DFT results

At the HSE level, strontium carbonate [P63/mmc, #194] shows a calculated band gap of 5.04 eV.

According to r²SCAN, ScGa4N5 [Cmc21, #36] has an energy above competing phases of 84 meV/atom.

According to r²SCAN, ZrSi3 [Cmcm, #63] has an energy of formation of -0.31 eV per atom.

According to r²SCAN, silicon diselenide [I-42d, #122] has a net moment of 0.00 μB per atom.

At the r²SCAN level, the (001) surface plane of HfMn2B4 [Immm, #71] shows a surface energy of 1.99 J/m².

According to PBEsol+DMFT at 600 K with a fixed double counting, paramagnetic, Fe8BeB15 [P1, #1] (double counting: fixed, bands: pbesol, kelvin: 600) has a paramagnet's gap by DMFT of 0.0 eV, a mass enhancement by DMFT of 1.29, an electronic heat capacity coefficient γ by DMFT, per formula unit of 38.4 mJ/(mol K²), a paramagnet's largest lasting local moment along one axis by DMFT of 0.18 μB and a largest instantaneous local moment along one axis by DMFT of 1.67 μB.

According to r²SCAN+U, Sr2YCoO5 [Pnma] has an energy of formation of -2.71 eV per atom.

According to r²SCAN+rVV10, CoSiTe4 [P-3m1, #164] has a density of 6.65 g/cm³, an energy above competing phases of 112 meV/atom, a cohesive energy of 3.36 eV/atom and a states at Fermi level of 0.43 per eV per atom.

According to r²SCAN, ScAlTiO5 [Pbca, #61] has a net moment of 0.00 μB per atom.

At the r²SCAN level, γ-Be2(BO3)F shows a density of 2.24 g/cm³, an energy above competing phases of -54 meV/atom and a cohesive energy of 6.32 eV/atom.

At the r²SCAN level, Ti3Ag2Ge3 [Cmcm, #63] shows a density of 7.25 g/cm³, an energy above competing phases of 68 meV/atom, a cohesive energy of 4.36 eV/atom and a states at Fermi level of 0.41 per eV per atom.

According to r²SCAN, the (111) surface plane of Mn2FeGe [I-4m2, #119] has a work function of 4.26 eV.